First-principles data

MgAgAsO4 (space group Cmcm) was studied in GGA-PBEsol, where its heat of formation equals -1.5 eV/atom.

Within HSE06+D3, Mg$_2$Al$_2$Se$_3$Te$_2$ (space group P$\bar{3}$m1) is found to have a unit-cell parameter a of 4.027 Å, a cell length c of 16.63 Å, a crystallographic density D$_x$ of 4.227 g/cm^3 and a mean nearest-neighbour distance of 2.513 Å.

Within GGA-PBEsol, Ba$_4$PoTe$_3$ (space group Pm$\bar{3}$m) (biaxially strained by +2.4% in the (001) plane, cell otherwise fixed) is found to have a softest optical mode frequency at q = 0 (negative if unstable) of 36.29 cm-1, a relative permittivity ε$_r$ (electronic contribution, averaged over directions) of 6.254 and a zero-frequency electronic refractive index (directional average) of 2.501.

Within rMS-RPBEl, Au$_2$SnSb (space group R$\bar{3}$m) ((11$\bar{2}$0) biaxial strain, ε = -1.5%) is found to have a calculated bandgap energy of 0.0 eV.